formula & symmetry & theory & remark & formation energy [eV/atom] & experiment \\
\hline
monoclinic SnO$_{2}$ & C2/m & WC & - & -1.58 & SnO2 (rutile, P42/mnm): formation enthalpy = -138.8 kcal/mol \\
tetragonal Ti$_{2}$AuZn & I4/mmm & vdW-DF3-opt1 & - & -0.33 & - \\
NbRu3 & I4/mmm & optB88-vdW & - & -0.07 & - \\
cubic TiMnCoSn & F$\bar{4}$3m & DFT (LDA) & - & -0.33 & - \\
tetragonal V$_{4}$NbC$_{4}$ & I4/m & DFT (LDA) & doubtful: it includes the strain energy of another functional's geometry & -0.56 & - \\
orthorhombic Ti$_{3}$VCN$_{3}$ & Pmm2 & DFT (LDA) & doubtful: it includes the strain energy of another functional's geometry & -1.91 & - \\
cubic Cs$_{3}$SO$_{4}$F & P$\bar{4}$3m & DFT-r2SCAN & - & -2.22 & - \\
rhombohedral IrRu & R$\bar{3}$m & MACE-MPA-0 (machine-learned potential) & - & 0.00 & - \\
rhombohedral ZnHg$_{3}$S$_{3}$Se & R3m & PET-OMAD-S (machine-learned potential) & - & -0.31 & - \\
rhombohedral YCuSe$_{2}$ & R$\bar{3}$m & SCAN & doubtful: it includes the strain energy of another functional's geometry & -1.28 & - \\
monoclinic Mg$_{4}$Pd$_{6}$SbAs & C2/m & DFT (LDA) & doubtful: it includes the strain energy of another functional's geometry & -0.63 & - \\
tetragonal YRhNiB$_{2}$C & I$\bar{4}$m2 & DFT-PBEsol & - & -0.64 & - \\
rhombohedral Cu$_{2}$SnSb & R$\bar{3}$m & MACE-MPA-0 (machine-learned potential) & - & 0.17 & - \\
trigonal Ti$_{2}$PtS$_{2}$Se$_{4}$ & P3m1 & GAM & doubtful: it includes the strain energy of another functional's geometry & -0.49 & - \\
orthorhombic Nb$_{5}$Mo & Cmmm & PET-OMat-S (machine-learned potential) & - & -0.03 & - \\
trigonal Ta$_{2}$ZrCN$_{2}$ & P3m1 & DFT-HSE06 & - & -1.10 & - \\
rhombohedral ScAgTe$_{2}$ & R3m & mBEEF & - & -0.94 & - \\
orthorhombic Ag$_{2}$O & Pnma & DFT (LDA) & doubtful: it includes the strain energy of another functional's geometry & -0.09 & Ag2O (phase not stated): formation enthalpy = -31 kJ/mol (from decomposition to the elements) \\
In6GaSbAs6 & R3m & DFT-PBEsol & - & -0.19 & - \\
rhombohedral InGa$_{5}$ScP$_{7}$ & R3m & optB86b-vdW & doubtful: it includes the strain energy of another functional's geometry & -0.43 & - \\
tetragonal Au$_{2}$CdSnTe$_{4}$ & I$\bar{4}$2m & optB88-vdW & doubtful: it includes the strain energy of another functional's geometry & -0.11 & - \\
monoclinic MgAgInAl & Cm & DFT-PBEsol & - & -0.05 & - \\
tetragonal AgIn$_{2}$AsTe$_{2}$ & I$\bar{4}$m2 & DFT (LDA) & doubtful: it includes the strain energy of another functional's geometry & -0.18 & - \\
orthorhombic LiFeF$_{4}$ & Cmmm & rSCAN & doubtful: it includes the strain energy of another functional's geometry & -2.77 & - \\
chalcopyrite CdGeP$_{2}$ & - & TM & - & -0.04 & formation enthalpy = -97.2 kJ/mol \\
orthorhombic TiHfZr$_{2}$ & Cmmm & PET-MAD-S 1.6 (machine-learned potential) & - & 0.09 & - \\
rhombohedral Ga$_{3}$B$_{2}$As$_{5}$ & R3m & DFT (LDA) & - & -0.02 & - \\
tetragonal Cs$_{2}$VOF$_{5}$ & I4mm & DFT-r2SCAN & - & -3.08 & - \\
SnSi4C & Imm2 & OFR2 & - & 0.33 & - \\
trigonal ReSSe & P$\bar{3}$m1 & r2SCAN+rVV10 & - & -0.20 & - \\
NaAg4Br5 & I4/mmm & DFT-PBEsol & - & -0.63 & - \\
Ca2AlSi & Amm2 & DFT-HSE06 & doubtful: it includes the strain energy of another functional's geometry & -0.43 & - \\